DFT results

FrCr5Te8 (C2/m) | r2SCAN+rVV10 | Cr 3d contribution to N(E_F) in states per eV per Cr atom 0.20 | Te 5s contribution to N(E_F) in states per eV per Te atom 0.010 | Te 5p contribution to N(E_F) in states per eV per Te atom 0.21
Nb6MnRu (I4/mmm) | r²SCAN | Nb 4d contribution to N(E_F) in states per eV per Nb atom 0.56 | Mn 3d contribution to N(E_F) in states per eV per Mn atom 0.77 | Ru 4d contribution to N(E_F) in states per eV per Ru atom 0.28
CuGaAl2 (P4/mmm) | r²SCAN | Cu 3d contribution to N(E_F) in states per eV per Cu atom 0.073 | Ga 4s contribution to N(E_F) in states per eV per Ga atom 0.10 | Ga 4p contribution to N(E_F) in states per eV per Ga atom 0.20 | Al 3p contribution to N(E_F) in states per eV per Al atom 0.25
La3Mg3Pt2Au (P-62m) | r²SCAN | La 5d contribution to N(E_F) in states per eV per La atom 1.15 | La 4f contribution to N(E_F) in states per eV per La atom 0.14 | Pt 5d contribution to N(E_F) in states per eV per Pt atom 0.15 | Au 5d contribution to N(E_F) in states per eV per Au atom 0.058
Sr2ScRh4Sn3 (P-4m2) | r²SCAN | Sr 4d contribution to N(E_F) in states per eV per Sr atom 0.41 | Sc 3d contribution to N(E_F) in states per eV per Sc atom 0.56 | Rh 4d contribution to N(E_F) in states per eV per Rh atom 0.35 | Sn 5s contribution to N(E_F) in states per eV per Sn atom 0.035 | Sn 5p contribution to N(E_F) in states per eV per Sn atom 0.37
HfNi5As (P4/mmm) | r²SCAN | Hf 5d contribution to N(E_F) in states per eV per Hf atom 0.31 | Ni 3d contribution to N(E_F) in states per eV per Ni atom 0.49 | As 4s contribution to N(E_F) in states per eV per As atom 0.12 | As 4p contribution to N(E_F) in states per eV per As atom 0.43
Sr8PdAg2 (C2/m) | r²SCAN | Sr 4d contribution to N(E_F) in states per eV per Sr atom 0.69 | Pd 4d contribution to N(E_F) in states per eV per Pd atom 0.046 | Ag 4d contribution to N(E_F) in states per eV per Ag atom 0.022
Ba3ZnP3 (Cmce) | r2SCAN+rVV10 | Ba 5d contribution to N(E_F) in states per eV per Ba atom 0.24 | Zn 3d contribution to N(E_F) in states per eV per Zn atom 0.060 | P 3p contribution to N(E_F) in states per eV per P atom 1.49
tetragonal Mn2NiGa | r²SCAN | Mn 3d contribution to N(E_F) in states per eV per Mn atom 0.58 | Ni 3d contribution to N(E_F) in states per eV per Ni atom 0.80 | Ga 4s contribution to N(E_F) in states per eV per Ga atom 0.031 | Ga 4p contribution to N(E_F) in states per eV per Ga atom 0.35
SrLaAgGe (F-43m) | r²SCAN | Sr 4d contribution to N(E_F) in states per eV per Sr atom 0.13 | La 5d contribution to N(E_F) in states per eV per La atom 0.26 | La 4f contribution to N(E_F) in states per eV per La atom 0.070 | Ag 4d contribution to N(E_F) in states per eV per Ag atom 0.011 | Ge 4s contribution to N(E_F) in states per eV per Ge atom 0.030 | Ge 4p contribution to N(E_F) in states per eV per Ge atom 0.12
Hf3Mn2Co7 (R-3m) | r²SCAN | Hf 5d contribution to N(E_F) in states per eV per Hf atom 0.63 | Mn 3d contribution to N(E_F) in states per eV per Mn atom 0.38 | Co 3d contribution to N(E_F) in states per eV per Co atom 0.84
Zr3NiIr2Ga3 (P-62m) | r²SCAN | Zr 4d contribution to N(E_F) in states per eV per Zr atom 0.39 | Ni 3d contribution to N(E_F) in states per eV per Ni atom 0.29 | Ir 5d contribution to N(E_F) in states per eV per Ir atom 0.35 | Ga 4s contribution to N(E_F) in states per eV per Ga atom 0.013 | Ga 4p contribution to N(E_F) in states per eV per Ga atom 0.30